Computed values

crystal	space group	theory	result
La4PS7	P-4m2	DFT-HSE06	computed band-gap energy 0.00 eV
SnVW2S8	Imm2, #44	PBEsol+DMFT	maximum PM-phase persistent d-shell moment 0.955 μ_B; largest instantaneous d-electron local moment 1.938 μ_B; m*/m_band 2.066